| compound | space group | theory | conduction-band effective mass [m_0] | lab value |
|---|---|---|---|---|
| tetragonal InBr | P4/nmm, #129 | DFT (r2SCAN) | 0.26 | - |
| cubic BaTiO3 | - | DFT (r2SCAN) | 0.73 | BaTiO3 (P4mm): electron mass = 6.5 m_e |
| tetragonal Li2HgO2 | I4/mmm, #139 | r2SCAN+rVV10 | 0.44 | - |
| alpha-MnTe | P63/mmc, #194 | r2SCAN+rVV10 | 0.80 | - |